* wurtzite AlN (P63mc), P on N's site, net spin 0 μB at charge +2 and 1 μB at charge +1, in a metastable form at charge +2: DD-r²SCAN + one-dimensional multiphonon theory with HSE06 coupling (remark: a lower electronic state was found; one vibration describes it poorly; such values missed their lab check badly, and real capture can be far faster) σ_p (direct multiphonon, 300 K, q = +1) 9.7e-17 cm²
* (CH3)3CNH2(ads) → (CH3)3CNH(ads) + H(ads) on Mo(110) at a CH2CHCH2 precoverage of 2.7 nm⁻², 1.12 nm² surface supercell: harmonic transition-state theory on rev-vdW-DF2 (remark: this method missed its lab check on clean surfaces' barriers; the barrier may be too high, as the path starts above the reactants' lowest state; any barrier to entering the layer is left out; may be too fast, as any rise to the separated fragments isn't counted) common logarithm of the reaction probability per surface collision from the gas phase at 300 °C, layer blocking not included -3.1
* clean GaN(10-10), Ru atom (in O4Ru; bonded to 4 O, and to N of the surface) of reacted RuO4 (split into O3Ru (on Ga and N) and O (on Ga)), surface coverage 1.01 nm⁻²: r²SCAN ΔSCF on r²SCAN+rVV10 geometries (remark: not checked against measurements; other products may be lower; less sure for a transition metal in a compound) ΔBE_initial(Ru 3d5/2) vs. Ru bonded to 4 O in RuO4(g) -3.12 eV
* clean RuAl(110) surface, ordered monolayer of the carboxylic acid C12H24O3 (R-COOH → RCOO* + ½ H2, R = 11-hydroxyundecyl), 3.99 molecules/nm², 1 per cell: r²SCAN+rVV10 on rev-vdW-DF2 geometries (remark: this kind of calculation missed its lab check; r2SCAN+rVV10's magnetism here may be an artefact; such changes were mostly too negative) work function difference (coated minus uncoated) -1.09 eV
* amorphous multicomponent oxide with In, Ga and Zn cations in a mole ratio of 2:3:1, O atom (bonded to 1 In, 2 Ga and 1 Zn; 2.48 Å from the defect) at an O vacancy holding two H (charge 0; as two H on metals; the missing O was bonded to 2 In and 1 Ga; nearest metals Ga at 1.8 Å, In at 2.1 Å, In at 2.5 Å, Ga at 3.0 Å and Zn at 3.0 Å): HSE06 on r²SCAN geometries (remark: such values missed their lab check; a learned potential made the glass) NQCC C_Q for ¹⁷O 2.00 MHz
* lanthanum-doped tetragonal HfO2 (space group P42/nmc) with La on 6.25% of its cation sites and compensating vacancies on 1.56% of its O sites, epitaxially strained to the (111) plane of the polar phase at -1% biaxial strain, in its own lowest-energy orientation, single Hf30La2O63 SQS: HSE06 on r²SCAN+rVV10 geometries (remark: the same calculation in r2SCAN+rVV10 missed its lab check; the tetragonal cell is distorted, and is tetragonal only on average) energy above the polar Pca2_1 film 20.7 meV per formula unit
* a-InGaZnO4 at a low density of 5.53 g/cm³, O atom (neighbours Zn at 1.92 Å (which has 4 O), Zn at 1.96 Å (4 O), Zn at 2.01 Å (4 O), Ga at 2.08 Å (5 O)), sample 6, generated by quenching, no defect introduced, smeared by 1 eV, energy axis anchored to the peak position measured for ZnO: r²SCAN with a full core hole (remark: not checked against measurements; a learned potential made the glass) O K-edge XAS peak cross-section (1st of 3 peaks) 1.23 Mb, σ_abs at O K-edge peak 2 of 3 0.78 Mb, O K-edge XANES intensity at the top of peak 3 of 3 (as a cross section) 0.54 Mb
* beta-gallium sesquioxide (C2/m), Be–In complex (Be_Ga–In_Ga), charge +1, spin 1, on the Ga site with 4 O at a mean 1.84 Å and the Ga site with 6 O at a mean 2.00 Å, about C1 symmetry, nucleus: Be with 4 O at 1.60 to 1.76 Å, part of the defect, 1.76 Å from the atom with the most spin: hybrid DFT (HSE06) isotropic part of the beryllium-9 hyperfine coupling tensor 3.08 MHz, dipolar hyperfine coupling constant T of ⁹Be (A∥ = a_iso + 2T) 0.63 MHz, C_Q(⁹Be) -0.92 MHz, asymmetry of the EFG tensor 0.87, Voronoi spin population of the atom -0.014 electrons, net s-electron spin within the atom's projector augmented-wave sphere -0.005 electrons
* reaction Ru(PF3)5(g) + e⁻ → Ru(PF3)4⁺(g) + PF3(g) + 2e⁻: PBE0-D3(BJ)//ωB97X-D3(BJ) (remark: not checked against measurements) thermochemical reaction threshold ΔE(0 K) 9.36 eV
* α-trisilicon tetranitride, interstitial Al atom (Al_i): r²SCAN with HSE06 band edges (remark: a lower state may be missing; a charge may not be stable; the carriers may be the host's own) minimum stable charge q_min -5 e
* shorted MIM structure with nickel-terminated NiAl(001) plates and a (001)-oriented P4mm PbTiO3 insulator, 16 cation planes thick, ending in TiO2 below and PbO above, CsCl-type NiAl strained to fit the film, abrupt single-domain model, polarized toward the top interface, at the interface that the polarization points away from: r²SCAN+rVV10 (remark: not checked against measurements) out-of-plane separation Δz between the film's outermost cations and the electrode's terminating plane 2.20 angstrom, buckling of the first electrode layer 0.00 angstrom, Bader charge per unit area of the electrode half nearer the interface 2.67 e/nm², mean QTAIM charge of the outermost O atoms in the film -1.18 e, Δz_max of the film's O beyond its outermost cations 0.33 angstrom
* ferroelectric orthorhombic hafnium(IV) oxide, vacancy–H complex (V_Hf–H_i), charge -1, C1 symmetry, local vibrational mode: the 3rd highest of 3, mainly a stretch of O-O: RPBE at r²SCAN's lattice (remark: its lab check passed, but had no case like this) harmonic vibrational frequency 818 cm⁻¹